First-principles data

| compound | symmetry | system | method | result |
|---|---|---|---|---|
| fluorite-type CoSi2 | Fm-3m | (111) surface, 6.1 Å film | DFT (PBEsol) | average DOS within approximately ±0.2 eV of the Fermi level 0.549 states/eV per atom |
| ZrTiSi2 | - | (100) film, about 8 Å thick (on the ordered crystal's own axes), with Ta for the outermost Ti | r2SCAN meta-GGA | average DOS within approximately ±0.2 eV of the Fermi level 0.550 states/eV per atom |
| RhPd | - | (110) film, about 8 Å thick ({100} on the underlying cubic axes), with Fe for the outermost Pd | WC | average DOS within approximately ±0.2 eV of the Fermi level 1.332 states/eV per atom; spin polarization near the Fermi level 15.56 %; maximum local spin moment 3.256 μ_B |
| ScSe | - | (001)-oriented film, thickness ≈ 8 Å | DFT (PBEsol) | average DOS within approximately ±0.2 eV of the Fermi level 0.530 states/eV per atom |